compound, space group, system, observed, theory, remark, EA [eV]
HfIn2SiO7, Cm, "(010) surface, 4.4-Å-thick slab", -, PBEsol, -, 4.11
barium tin oxide (BaSnO3), R-3, "(11-20) surface, 8.5-Å-thick slab", BaSnO3 (Pm-3m): electron affinity 3.91 eV, r²SCAN+D3(BJ), -, 2.74
PbCdBr2I2, C2/m, "sheet, 4 layers", -, r²SCAN+rVV10, -, 3.73
GaAl2AsSb2, I-4m2, "(100) surface, 10.6 Å film", -, HSE06, -, 4.12
SnPb4Se2Te3, Imm2, "(010) surface, 12.6-Å-thick slab", -, r²SCAN+rVV10, -, 3.35
indium gallium tungsten oxide (InGaWO6), P-421m, "(100) surface, 7.0-Å-thick slab", -, mBEEF, "doubtful: the cells may differ in a second way, such as a distortion that only some of them made, so their differences needn't come from the stated change", 5.29
YSeO3F, P21/m, "(010) surface, 3.5-Å-thick slab", -, r²SCAN+D3(BJ)-ATM, -, 2.32
hexagonal LaBr3, P63/m, "(0001) surface, 6.7 Å film", -, PBEsol, -, 3.55
NaSO2Br, P21/m, "(010) surface, 11.0 Å film", -, OFR2, -, 4.55
yttrium iodide (YI3), -, "La-for-Y substitution in a sheet, 1 in every 8 substituted", -, r2SCAN, -, 3.46
TiVO4, P21/m, "(010) surface, 11.0 Å film", -, HISS, -, 4.38
rubidium lithium ruthenium fluoride (RbLiRuF6), P312, "(11-20) surface, 5.3-Å-thick slab", -, r²SCAN+rVV10, "doubtful: the run may have ended in a false, metastable or unconverged electronic or spin state", 5.25
In3GaP4, I-42m, "(100) surface, 5.8 Å film", -, PBEsol, -, 4.25
MgPb2SSe2, Imm2, "(010) surface, 11.8 Å film", -, LDA, -, 3.66
cadmium zinc selenide (CdZnSe2), R3m, "(11-20) surface, 8.3-Å-thick slab", -, r2SCAN, -, 4.00
CoTeBr, C2/m, "sheet, 3-layer-thick film", -, LDA, -, 4.74
indium aluminum arsenide (InAl2As3), Pmn21, "(100) surface, 6.2-Å-thick slab", -, PBEsol, -, 4.90
In4AlP5, I-4m2, "(100) surface, 4.1 Å film", -, PBEsol, -, 3.73
InSb3STe5, Cm, "sheet, 1 layer", -, PBEsol+D3, doubtful, 4.74
zinc telluride (ZnTe), R-3m, "sheet, 2-layer-thick film", "ZnTe (zincblende, F-43m): electron affinity 3.53 eV (300 K)", mTASK, -, 3.37
Sn2GeSi, Ama2, "(100) surface, 8.5 Å slab, dangling bonds saturated with H", -, PBEsol, -, 3.71
LaOH, R-3m, "(11-20) surface, 6.0-Å-thick slab", -, r2SCAN, -, 1.04
Zr3Hf2S7Se3, -, "Ti-for-Hf substitution (next to 2 S and 4 Se) in a sheet, 1 in every 4 substituted", -, r2SCAN, -, 5.32
CuP2BiSe6, R-3, "sheet, 2-layer-thick film", -, rev-vdW-DF2, -, 4.55
Al3BP3As, Pmm2, "(100) surface, 9.2-Å-thick slab", -, N12-SX, -, 4.57
tungsten molybdenum selenide (W2Mo3Se10), -, "P-for-Se substitution (site 2 of 5) in a sheet, 1 in every 20 substituted", -, TASK, -, 5.16
AgAsO3, R-3, "(10-11) surface, 12.4-Å-thick slab", -, r2SCAN, -, 5.33
orthorhombic GaLuO3, -, "(100) surface, 11.0-Å-thick slab", -, LDA, -, 4.06
Sc2Sb2Se3Te3, Cm, "sheet, 2-layer-thick film", -, HSE06+D3(BJ), doubtful, 3.97
ZnGeN2, R3m, "(11-20) surface, 6.4-Å-thick slab", -, HSE06, -, 4.47
strontium scandium bismuth oxide (Sr2ScBiO6), P21/c, "(010) surface, 8.7-Å-thick slab", -, r²SCAN+D3(BJ)-ATM, -, 4.74
Mo2TiSiC4, P3m1, "(11-20) surface, 8.3-Å-thick slab", -, PBEsol, -, 4.22